Computed values

DFT-r2SCAN run on Te6O11Br2 [Cmcm], +1.5% shear strain between [001] and [010] finished: average nearest-neighbor distance = 2.033 Å, shortest bond length from O to its first coordination sphere = 1.900 Å, largest O–ligand distance in the first coordination shell = 2.051 Å
vdW-DF run on orthorhombic Zn3Ge3P4Br4 [Imm2] finished: density of states within about 0.4 eV of the Fermi energy = 0.285 states/eV per atom
MACE-MPA-0 (machine-learned potential) run on trigonal Zn2MgO3 [P3m1], keeping the CdZn2O3 lattice finished: modulus of rigidity (Hill average) = 42.01 GPa, polycrystalline Young's modulus (Hill) = 103.7 GPa, C11 = 127.9 GPa, C12 = 44.31 GPa, C13 = 26.47 GPa, C33 = 135.2 GPa
DFT-PBEsol run on hexagonal diamond (C), at 6 gigapascals finished: volumetric strain = -1.290 %